Computed values

## Ti2S3 in R-3, Sn_Ti defect (site 2 of 3), 1 of 12 replaced
AM05 results
density of states within about 0.4 eV of the Fermi energy: 0.642 states/eV per atom